r²SCAN gives B2 Co2 K2 O7 (space group P-31c) a net magnetization of 0.00 Bohr magnetons per atom.